DFT results

Formula & System & Functional & Remark & ¹¹⁵In C_Q [MHz] & EFG asymmetry parameter η \\
\hline
amorphous InGaZnO4 quenched at 3 K/ps & In atom (bonded to 5 O; 3.80 Å from the defect) at an O vacancy holding one H (charge -1; as H on metal; the missing O was bonded to 1 In, 1 Ga and 2 Zn; nearest metals Ga at 1.7 Å, Zn at 1.9 Å, In at 2.4 Å, Zn at 2.5 Å and Ga at 3.5 Å) & r2SCAN & such values missed their lab check, which had only other elements; a learned potential made the glass; it may ionize in a larger cell; metals trap two of the electrons, and in HSE06 such forms are almost never as stable as charge +1 & -229 & 0.76 \\